Computed values

| compound | symmetry | system | theory | remark | heat of solution at saturation [eV] | change of volume [Å³ per solute atom] |
|---|---|---|---|---|---|---|
| MoGe2 | Pnma | dilute Ga solute | DFT (r2SCAN) | it replaces Ge | 0.18 | 0.0 |
| Er2Ni2Al | Immm | tellurium dissolved at low concentration | DFT (r2SCAN) | it replaces Al | 1.09 | 6.6 |